Simulation summary

Formula & Theory & Remark & Work of separation [J/m²] \\
\hline
P6$_{3}$/mmc Ru(0001)/R-3m B$_{6}$O(0001) interface & r2SCAN+rVV10 & this method failed a lab check: work of separation & 4.90 \\